First-principles data

| formula | functional | remark | common logarithm of the desorption rate coefficient k_des in s⁻¹ at 200 °C | common logarithm of the desorption rate coefficient k_des in s⁻¹ at 300 °C | common logarithm of the desorption rate coefficient k_des in s⁻¹ at 400 °C |
|---|---|---|---|---|---|
| HCHO on Al/Cu-terminated η2-CuAl(001) (axis setting b < c < a) | detailed balance with unit sticking on r2SCAN+rVV10//rev-vdW-DF2 | the same calculation in rev-vdW-DF2 missed its lab check on binding energies | -6.0 | -2.0 | 0.8 |
| Al(CH3)ClF adsorbed on Al/Ru-terminated RuAl(110) | detailed balance with unit sticking on rev-vdW-DF2 | this method missed its lab check on binding energies | -2.6 | 0.9 | 3.3 |